Computed values

| Compound | Method | d(C–C) at the saddle point for the bond being cleaved [Å] | TS imaginary mode frequency with a frozen slab (absolute value) [cm-1] | net Bader charge of the adsorbate at the transition state [e] | Zero-point energy correction to the forward activation energy [eV] |
|---|---|---|---|---|---|
| the reaction CHCC* → CH* + C2* on Al-terminated D023-ZrAl3(110) | rev-vdW-DF2 | 1.95 | 375 | -3.98 | -0.07 |
| dissociation step *CHCCH → *CHC + *CH on the (100) facet of Ir | rev-vdW-DF2 | 1.75 | 519 | -0.61 | -0.07 |